DFT results

GaMg2CuSe4 (I-42m) by r2SCAN -> lattice thermal conductivity along a at 300 K by the Boltzmann equation in r2SCAN 5.91 W/(m K), lattice thermal conductivity along b at 300 K by the Boltzmann equation in r2SCAN 5.91 W/(m K), lattice thermal conductivity along c at 300 K by the Boltzmann equation in r2SCAN 5.49 W/(m K), free path beyond which half of the heat is carried at 300 K by the Boltzmann equation in r2SCAN 95.0 nm, mean lattice thermal conductivity with one isotope of each element at 300 K by the Boltzmann equation in r2SCAN 5.88 W/(m K), share of the heat-carrying phonons' scattering that is by four-phonon collisions at 300 K by the Boltzmann equation in r2SCAN 17.0 %
Ag2PrLiP2 (P-3m1) by r2SCAN+rVV10 (remark: without scattering by electrons) -> lattice thermal conductivity along a at 300 K by the Boltzmann equation in r2SCAN 1.62 W/(m K), lattice thermal conductivity along b at 300 K by the Boltzmann equation in r2SCAN 1.62 W/(m K), lattice thermal conductivity along c at 300 K by the Boltzmann equation in r2SCAN 1.11 W/(m K), mean lattice thermal conductivity with one isotope of each element at 300 K by the Boltzmann equation in r2SCAN 1.45 W/(m K), lattice thermal conductivity in its best direction at 300 K by the Boltzmann equation in r2SCAN 1.62 W/(m K)
ScVO8S2 (P21/c) by r2SCAN -> lattice thermal conductivity along a at 300 K by the Boltzmann equation in r2SCAN 2.03 W/(m K), lattice thermal conductivity along b at 300 K by the Boltzmann equation in r2SCAN 1.64 W/(m K), lattice thermal conductivity along c at 300 K by the Boltzmann equation in r2SCAN 1.61 W/(m K), free path beyond which half of the heat is carried at 300 K by the Boltzmann equation in r2SCAN 19.5 nm, mean lattice thermal conductivity with one isotope of each element at 300 K by the Boltzmann equation in r2SCAN 1.77 W/(m K), share of the heat-carrying phonons' scattering that is by four-phonon collisions at 300 K by the Boltzmann equation in r2SCAN 23.5 %
SnMg2GeN4 (Pmn21) by r2SCAN -> lattice thermal conductivity along a at 300 K by the Boltzmann equation in r2SCAN 59.01 W/(m K), lattice thermal conductivity along b at 300 K by the Boltzmann equation in r2SCAN 42.13 W/(m K), lattice thermal conductivity along c at 300 K by the Boltzmann equation in r2SCAN 54.97 W/(m K), free path beyond which half of the heat is carried at 300 K by the Boltzmann equation in r2SCAN 390.5 nm, mean lattice thermal conductivity with one isotope of each element at 300 K by the Boltzmann equation in r2SCAN 57.47 W/(m K), share of the heat-carrying phonons' scattering that is by four-phonon collisions at 300 K by the Boltzmann equation in r2SCAN 2.1 %